Simulation summary

CdI2-type zirconium ditelluride by linear response in PBEsol => electron-phonon coupling λ 0.39
tetragonal PPt5Zn [P4/mmm] by DFT-r2SCAN => net moment 0.00 μB/atom
Na2MgPt3 [R-3m] by DFT-r2SCAN => volume 18.1 Å³/atom
Pb6Sn(CO3)7 [P1], no spin by DFT-r2SCAN => calculated band gap 3.61 eV